{"compound": "Na₃Fe₄CrO₉", "space_group": "C2/c, #15", "method": "r2SCAN+rVV10", "heat of formation [eV atom⁻¹]": -1.90}
{"compound": "AgSbTe2", "space_group": "R-3m", "method": "PBEsol", "heat of formation [eV atom⁻¹]": -0.08, "lab value": "AgSbTe2 (Fm-3m): formation enthalpy -44.5 kJ/mol (298 K, EMF)"}